Calculated properties

RhIrAl2 (P4/mmm) (on the lattice of RhNiAl2) was studied in DFT-PBEsol, where its resistivity–mean free path product in the basal plane equals 17.64 10⁻¹⁶ Ω m² and its ρ × λ parallel to the c axis equals 20.89 10⁻¹⁶ Ω m².

Pt (Fm-3m) (-1.5% biaxial strain in the (001) plane) was studied in DFT (LDA), where its resistivity–mean free path product in the basal plane equals 3.409 10⁻¹⁶ Ω m² and its ρ × λ parallel to the c axis equals 3.506 10⁻¹⁶ Ω m².

hcp Re (P63/mmc) was studied in DFT-PBEsol, where its resistivity–mean free path product in the basal plane equals 6.877 10⁻¹⁶ Ω m² and its ρ × λ parallel to the c axis equals 4.475 10⁻¹⁶ Ω m².

Within DFT-PBE, B2 YZn (Pm-3m) (+3% uniaxial strain along [001]) is found to have a resistivity–mean free path product in the basal plane of 12.87 10⁻¹⁶ Ω m² and a ρ × λ parallel to the c axis of 8.827 10⁻¹⁶ Ω m².